| Crystal | Symmetry | Theory | Remark | Result |
|---|---|---|---|---|
| CsGdMnSe<sub>3</sub> | Cmcm | HSE06 | not the ground state | calculated widest gap near the Fermi level 2.107 eV; calculated gap between filled and empty levels 2.107 eV; largest spin moment on one atom 6.894 μB |
| Ga<sub>2</sub>SiO<sub>5</sub> | Cmcm | HSE06 | - | calculated widest gap near the Fermi level 5.139 eV; calculated gap between filled and empty levels 5.139 eV |